compound  functional  remark  result
Pm-3m YAg(110) on Cmcm BaPdS2(110)  r2SCAN+rVV10  -  closest atomic contact across the interface 2.45 Å; interface dipole 0.65 eV
Ir₂Si on a Si (111) substrate, with In segregation  r²SCAN  -  interface energy -0.09 J/m^2
Pt3Ru on amorphous Al2O3  r²SCAN  a learned potential made the glass  Φm,vac (separated metal slab) 5.211 eV; work of separation W_sep without relaxation 1.267 J/m^2
crystalline HfTiN₂ deposited on amorphous Al₂O₃, interfacial oxygen 4.5 nm⁻²  r²SCAN  a learned potential made the glass  Φm,vac (separated metal slab) 5.339 eV
CuAu (101) on a NaCl (110) substrate  r2SCAN+rVV10  -  equilibrium interface separation deq 2.64 Å
R3m BaTiO₃ (11-20)/I4/mmm Dy₂O₂Te (103) stack  r2SCAN+rVV10  -  ideal work of separation 1.42 J/m^2; closest atomic contact across the interface 2.10 Å; interface dipole -0.29 eV
amorphous MgSrO₂ in contact with 4H-SiC  r2SCAN with hybrid band edges  a learned potential made the glass; this method failed a lab check: barrier for electrons  Ec(insulator) - Ec(semiconductor) -0.439 eV
Pm-3m SrTiO₃ (100)/I-42m Cu₂CdSnS₄ (001) stack  r2SCAN+rVV10  -  ideal work of separation 0.88 J/m^2; closest atomic contact across the interface 1.93 Å; interface dipole 0.09 eV